Crystal	Case	Method	Remark	Initial-state Zn 1s core-level shift (CLS) from the mean Zn binding energy in the defect-free film [eV]	Defect-induced initial-state shift in the Zn 1s binding energy of the same atom [eV]
amorphous InGaZnO4	Zn atom (bonded to 5 O; 2.49 Å from the defect) at interstitial H (charge -1; as a hydroxyl; nearest metals Zn at 2.4 Å, Ga at 2.4 Å, Zn at 2.5 Å, In at 2.7 Å and In at 2.8 Å)	r2SCAN	not checked against measurements; a learned potential made the glass; metals trap two of the electrons, and in HSE06 such forms are almost never as stable as charge +1; without the cell's charged background, about 0.2 eV higher per unit of positive charge; with the core hole its sign may differ	0.21	-0.07